DFT results

HSE06 with spin-orbit coupling gives Sr3GaSbO7 (I4mm) a valence-band-edge valley splitting calculated with HSE06 of 0.000 meV.

HSE06 with spin-orbit coupling gives Ca₃GaSbO₇ (No. 107) a valence-band-edge valley splitting calculated with HSE06 of 0.000 meV.